| Compound | Symmetry | Functional | Result |
|---|---|---|---|
| LiMgPdSn | F4̄3m, #216 | DFT (r2SCAN) | N(E_F) including spin-orbit coupling 0.26 per eV per atom |
| CrMn₂Fe₅ | I4/mmm, #139 | DFT (r2SCAN) | mean atomic volume 12.3 A^3/atom |